DFT results

When Ta2WMo6 (space group C2/m) (-2% uniaxial strain along [001]) is calculated with r2SCAN, the longest Mo bond length in the first coordination shell is 2.804 Å and the average transverse strain is 0.650 %. We ran r2SCAN+D3(BJ) on Mo2SnSe6 (space group Cm) (-1.6% biaxial strain in the (001) plane) and found that its longest Mo bond length in the first coordination shell is 2.585 Å and its out-of-plane strain ε⊥ for the (001) orientation is 0.865 %. When Mo2As3 (space group C2/m, #12) (+0.8% isotropic strain within the (001) plane) is calculated with r2SCAN, the longest Mo bond length in the first coordination shell is 3.300 Å and the out-of-plane strain ε⊥ for the (001) orientation is -0.381 %. When molybdenum diphosphide (space group Cmc21, #36) (at a pressure of 9 GPa) is calculated with r2SCAN, the longest Mo bond length in the first coordination shell is 2.465 Å and the volume change is -4.448 %. When Ta3MoSe8 (space group Imm2) (-0.5% uniaxial strain along [100]) is calculated with r2SCAN+D3(BJ), the longest Mo bond length in the first coordination shell is 2.556 Å and the average transverse strain is 0.107 %. When MoNb2O8 (space group Cmm2, #35) (at a pressure of 2.5 GPa) is calculated with r2SCAN, the longest Mo bond length in the first coordination shell is 1.897 Å and the volume change is -1.561 %. When Co2Pt3Mo3 (space group Pmm2, #25) is calculated with PBEsol, the longest Mo bond length in the first coordination shell is 2.861 Å. We ran r2SCAN on MoHfTi2C4 (space group C2/m, #12) (+1.5% isotropic strain within the (001) plane) and found that its longest Mo bond length in the first coordination shell is 2.235 Å and its out-of-plane strain ε⊥ for the (001) orientation is -0.732 %. When MoW3Nb (space group Fmm2, #42) (at a pressure of 6 GPa) is calculated with r2SCAN, the longest Mo bond length in the first coordination shell is 2.741 Å and the volume change is -2.035 %. When MoSeTe (space group Pm, #6) (-1.5% isotropic strain within the (001) plane) is calculated with r2SCAN+D3(BJ), the longest Mo bond length in the first coordination shell is 2.841 Å and the out-of-plane strain ε⊥ for the (001) orientation is 1.744 %. When Cu3Mo13 (space group Amm2) is calculated with r2SCAN, the longest Mo bond length in the first coordination shell is 3.177 Å. We ran r2SCAN on Nb10Mo (space group C2/m) (at 4 GPa) and found that its longest Mo bond length in the first coordination shell is 2.826 Å and its volume change is -2.093 %. When β′-molybdenum(VI) oxide (space group P21/c, #14) (at a pressure of 3 GPa) is calculated with r2SCAN, the longest Mo bond length in the first coordination shell is 2.187 Å and the volume change is -7.361 %. We ran PBEsol on Co3Ag3Mo2 (space group Amm2, #38) (uniaxially strained by +3% along [010]) and found that its longest Mo bond length in the first coordination shell is 2.816 Å and its average transverse strain is -1.128 %. When CoRuMo (space group Amm2, #38) (-1% isotropic strain within the (001) plane) is calculated with r2SCAN, the longest Mo bond length in the first coordination shell is 2.890 Å and the out-of-plane strain ε⊥ for the (001) orientation is 0.830 %. We ran r2SCAN on MoNbSi (space group Pnma, #62) (at a pressure of 15 GPa) and found that its longest Mo bond length in the first coordination shell is 2.965 Å and its volume change is -5.727 %. When molybdenum diarsenide (space group C2/m, #12) (+2% isotropic strain within the (010) plane) is calculated with r2SCAN, the longest Mo bond length in the first coordination shell is 3.286 Å and the out-of-plane strain ε⊥ for the (010) orientation is -1.212 %. When Mo3Nb2Se10 (space group Cm, #8) (at a pressure of 1 GPa) is calculated with r2SCAN+D3(BJ), the longest Mo bond length in the first coordination shell is 2.551 Å and the volume change is -2.184 %.